First-principles data

r²SCAN on HSE06 geometries gives Sb on the Ga site (SbGa) in β-gallium(III) oxide [C2/m] (charge +1, spin 1/2, on the Ga site with 6 O at a mean 2.00 Å, about Cs symmetry, nucleus: O with 2 Ga at 1.86 to 1.99 Å and 1 Sb at 2.05 Å, 2.05 Å from the atom with the most spin, mean of 2 alike) (remark: this charge is never the stable one) a ¹⁷O NQCC of 5.49 MHz and an atomic spin population (Voronoi partitioning) of 0.095 electrons.

r²SCAN on HSE06 geometries gives a Ti–N defect pair (Ti(Hf)–N(i)) in monoclinic hafnia (charge 0, spin 1/2, about C1 symmetry, nucleus: O with 1 Ti at 1.94 Å and 2 Hf at 2.05 to 2.11 Å, 2.94 Å from the atom with the most spin) (remark: this charge is never the stable one; the sign means little, as η is near 1) a ¹⁷O NQCC of -1.80 MHz.

r²SCAN on HSE06 geometries predicts that a Ca–Ca defect pair (CaAl–CaAl) in α-aluminum oxide (charge -1, spin 1/2, about C1 symmetry, nucleus: O with 3 Al at 1.85 to 1.96 Å and 1 Ca at 2.40 Å, 2.2 Å from the atom with the most spin) has a ¹⁷O NQCC of -5.98 MHz and an atomic spin population (Voronoi partitioning) of 0.405 electrons.

r²SCAN on HSE06 geometries predicts that a C–Sc defect pair (CO–ScHf) in HZO (HfZrO4) [Pc] (polar orthorhombic phase, Hf and Zr in alternate (001) planes, charge +2, spin 1/2, on the O site with 1 Hf and 2 Zr at a mean 2.11 Å, about C1 symmetry, nucleus: O with 2 Zr at 2.12 to 2.26 Å, 1 Sc at 2.15 Å and 1 Hf at 2.20 Å, 2.68 Å from the atom with the most spin) has a ¹⁷O NQCC of -1.35 MHz and an atomic spin population (Voronoi partitioning) of 0.017 electrons.

r²SCAN on HSE06 geometries gives a C–Ga defect pair (CO–GaZr) in monoclinic zirconium dioxide (charge +2, spin 1/2, on the O site with 3 Zr at a mean 2.09 Å, about C1 symmetry, nucleus: O with 1 Ga at 1.93 Å and 3 Zr at 2.14 to 2.29 Å, 3.07 Å from the atom with the most spin) a ¹⁷O NQCC of -2.53 MHz and an atomic spin population (Voronoi partitioning) of 0.016 electrons.

r²SCAN on HSE06 geometries gives Y on the Hf site (YHf) in hafnium orthosilicate (HfSiO4) [I4_1/amd] (charge 0, spin 1/2, about C1 symmetry, nucleus: O with 1 Si at 1.66 Å and 2 Hf at 2.11 to 2.82 Å, with the most spin) (remark: the defect's images may have set the spin's place) a ¹⁷O NQCC of -7.75 MHz and an atomic spin population (Voronoi partitioning) of 0.483 electrons.